First-principles data

Compound & Space group & System & Functional & Remark & Heat of formation [eV atom⁻¹] \\
\hline
tetragonal BaZnAsF & No. 129 & - & MS0 & - & -1.96 \\
orthorhombic BeZn4Se3Te2 & No. 44 & - & SevenNet-l3i5 (machine-learned potential) & - & -0.60 \\
monoclinic K3CeAs2S8 & No. 14 & - & DFT-PBEsol & - & -0.89 \\
orthorhombic Rb2PdBrCl2I & No. 38 & - & DFT-PBEsol & - & -1.32 \\
monoclinic Zr2InSe4 & No. 10 & - & DFT-PBEsol & - & -1.15 \\
Cu2CoSnS4 & I-42m & - & WC & not the ground state; doubtful: it includes the strain energy of another functional's geometry & -0.35 \\
Cu7AgIn & Imm2 & - & DFT-r2SCAN & - & 0.05 \\
tetragonal Ni5Au & No. 123 & - & DFT-HSE06 & doubtful & -0.02 \\
rhombohedral PbIn2O4 & No. 166 & - & r2SCAN+rVV10 & - & -1.54 \\
TaNbRu2Ir4 & Pmm2 & - & DFT-r2SCAN & - & -0.57 \\
C8H4Cr2Te8P2 & Cmce & - & DFT-r2SCAN & doubtful: it includes the strain energy of another functional's geometry & 0.48 \\
orthorhombic BaAg2 & No. 65 & - & BEEF-vdW & - & -0.35 \\
tetragonal Mn8Ge & No. 139 & - & WC & doubtful: it includes the strain energy of another functional's geometry & -0.05 \\
Ag2Fe3Ge & R-3m & - & DFT-r2SCAN & not the ground state; doubtful: it includes the strain energy of another functional's geometry & 0.24 \\
Pb4SnSe2Te3 & I4mm & - & r2SCAN+rVV10 & - & -0.50 \\
cubic HfFe4Zr & No. 216 & - & DFT-r2SCAN & - & -0.23 \\
tetragonal CrRh6Au & No. 123 & - & MS-PBEl & doubtful & -0.01 \\
monoclinic Cd2Pb2Sb3P & No. 5 & - & DFT-PBEsol & - & 0.13 \\
hexagonal CaHgAs & No. 194 & - & DFT (LDA) & doubtful: it includes the strain energy of another functional's geometry & -0.60 \\
Ag2CuAl2 & I4mm & - & DFT-r2SCAN & - & -0.04 \\
Rb2InBr4Cl & I4mm & - & DFT-r2SCAN & - & -1.68 \\
Ni5Cu4In2Sb & P3m1 & - & DFT-PBEsol & - & 0.01 \\
tetragonal HfNiSiAs & No. 129 & - & DFT-r2SCAN & - & -0.68 \\
tetragonal In2MoO6 & No. 121 & - & DFT-HSE06 & - & -1.72 \\
orthorhombic PbSnS2 & No. 38 & - & DFT (LDA) & doubtful: it includes the strain energy of another functional's geometry & -0.56 \\
Ca2LaIn9 & I4/mmm & I4/mmm order with 67% unlike pairs & DFT-r2SCAN & - & -0.46 \\
monoclinic CrMoPAs3 & No. 8 & - & DFT-PBEsol & - & -0.33 \\
tetragonal Ti2CoSi2 & No. 127 & - & DFT (LDA) & - & -0.85 \\
MgLi2PbS4 & I-42m & - & MACE-MPA-0 (machine-learned potential) & - & -0.89 \\
monoclinic SnHgSe2 & No. 8 & - & DFT-PBEsol & - & -0.17 \\
tetragonal BaLa2O2 & No. 139 & - & rSCAN & doubtful: it includes the strain energy of another functional's geometry & -2.47 \\
Nb2Co3Al & P4/mmm & - & PET-OMat-S (machine-learned potential) & - & -0.25 \\